Calculated properties

transition-state theory on ωB97M-V//r²SCAN+rVV10 gives the reaction O-H* + AlMe2(OiPr) → O-AlMe(OiPr)* + CH4 (first ligand exchange) on chlorinated α-Al2O3(0001), with 5.1 terminal Cl and 5.1 bridging OH per nm² (in-plane supercell area 1.37 nm²) (remark: r2SCAN+rVV10 missed its lab check on barriers) a lg(k/s⁻¹), adsorbed state → TS, at 100 °C of -4.0, a lg(k/s⁻¹), adsorbed state → TS, at 200 °C of -0.7, a lg(k/s⁻¹), adsorbed state → TS, at 300 °C of 1.4 and a lg(k/s⁻¹), adsorbed state → TS, at 400 °C of 2.9. ωB97M-V/SMD//B3LYP-D4 gives the aqueous cleavage of the Si-O bond of Si(OH)2-O in the ring Si(OH)2O(SiH2O)4 (a cluster model of SiO2) by HF2⁻ with NH4⁺ (3 additional explicit water molecules, 1 M preassociated etchant, associative pathway) (remark: this method missed its lab check) an in vacuo electronic energy contribution to the free energy of activation at 25 °C of -53.5 kJ/mol, a continuum solvation component of the Gibbs free energy barrier at 25 °C of 21.4 kJ/mol, a ZPE contribution to ΔG‡ at 25 °C of 12.6 kJ/mol, a thermal enthalpy component of the free energy barrier at 25 °C of -2.6 kJ/mol and a ΔG‡ − ΔH‡ at 25 °C (entropic term, −TΔS‡) of 61.9 kJ/mol. r²SCAN+rVV10 gives a short-circuited TiN(111)/ZrO2(001)/TiN(111) capacitor with a polar Pca2_1 film and Ti-terminated electrodes (8 cation planes thick, rock-salt TiN strained to fit the film, abrupt single-domain model, polarization counted from cubic fluorite, with 1 O removed for each outermost cation at its top interface, polarized toward the top interface) (remark: not checked against measurements; the film became distorted at an interface) a mid-film ε⊥ (vs. bulk clamped to the film's in-plane lattice) of 0.2 % and an average out-of-plane polar cation–anion displacement in the bulk of 0.29 Å. PBEsol gives the band of the O-H stretch of weakly hydrogen-bonded OH bonded to Si (the lower in wavenumber of 2 such; 2 modes per cell) at the reacting site before the step O-H* + HfCl4 → O-HfCl3* + HCl on hydroxylated α-cristobalite SiO2(101) (single silanols, 4.9 OH/nm²) (1.6 nm² per periodic cell) (remark: such values missed their lab check in r2SCAN+rVV10) an intensity-weighted average harmonic wavenumber of 3491 cm⁻¹. r2SCAN gives Li on Ga's site next to Sc on Ga's site in wurtzite GaN in P63mc (charge -2, atom: N with 2 Ga at 1.87 Å, 1 Sc at 1.98 Å and 1 Li at 2.04 Å, 2.0 Å from the defect) a ground-state Bader charge of N of -1.69 e and a Bader charge difference Δq of N (defective minus pristine crystal) of -0.08 e. PBEsol on rescaled r²SCAN geometries predicts that the B-H pair (interstitial B and interstitial H) in ruthenium metal in P6_3/mmc (96-site cell, pair separation 2.72 Å, 2 common host neighbours, B with 6 and H with 6 Ru neighbours) (remark: not checked against measurements) has a binding energy (positive for attraction) of -0.025 eV. HSE06 on r²SCAN+rVV10 geometries predicts that a Pca2_1 HfO2 (011) slab in vacuum (8 cation layers) (polar along c, each face carrying 3 NH in place of 3 O per 37 Å²) (remark: not checked against measurements; the bare film is only metastable; it may have no barrier to the lower form; sensitive to the arrangement of H; only metastable) has a ΔIP vs. bare film (bulk VBM reference, mean of both surfaces) of -1.05 eV. r2SCAN gives Re diffusion via vacancies in osmium in P6_3/mmc (substitutional on the Os site, paired with V_Os) (remark: not checked against measurements) a barrier to migration parallel to the (001) plane of 3.24 eV, an upper bound on the barrier to 3D long-range migration, Em of 3.37 eV, an energy of the highest solute–vacancy exchange transition state above the lowest-energy solute–vacancy pair of 3.11 eV and an impurity–vacancy binding energy (positive if attractive) of -0.02 eV.